{"compound": "(0 0 1) ordered Hf0.5Zr0.5O2 surface", "space_group": "P21/c", "system": "10.8 Å film", "method": "HSE06@PBE", "EA [eV]": 2.42}